PBE+D4 predicts that CuAg7Cd4 [#164] (remark: doubtful: it includes the strain energy of another functional's geometry) has a mixing energy relative to Cu2Cd and Ag2Cd in the P63/mmc structure of 4.728 meV/atom. PBE+D4 gives Cu7AgCd4 [#38] (remark: doubtful: it includes the strain energy of another functional's geometry) a mixing energy relative to Cu2Cd and Ag2Cd in the P63/mmc structure of 17.31 meV/atom.